DFT results

GGA-PBEsol gives InAlSb2 (R3m) (-0.75% biaxial strain in the (0001) plane) a lowest optical phonon at the zone centre (negative if imaginary) of 37.87 cm⁻¹. GGA-PBEsol gives 4H diamond (C) (P6_3/mmc, #194) a density of 3.543 g/cm³, a mean distance to the nearest neighbour of 1.537 Å, a lattice constant a of 2.507 Å, a lattice constant c of 8.271 Å and a mean distance from the C site to its 4 nearest neighbours of 1.541 Å. Measurements on C (phase not stated) find a density of 3.52 g/cm³ (single crystal, 298 K, listed as crystal).